Computed values

compound; symmetry; theory; remark; formation energy referenced to the P1̄ phases of HgVO₃ and CdVO₃ [meV atom⁻¹]
triclinic CdHgV₂O₆; P1; rev-vdW-DF2; doubtful: the cell and its end members may not have kept one structure; -35.92